Simulation summary

Ga4PAs3 (Amm2, orthorhombic) by GGA-PBEsol => shear modulus (Hill average) 45.57 GPa, Young's modulus (Hill average) 113.2 GPa, Poisson's ratio (Hill average) 0.242, Vickers hardness (empirical estimate) 6.881 GPa, longitudinal speed of sound in a polycrystal 5.149 km/s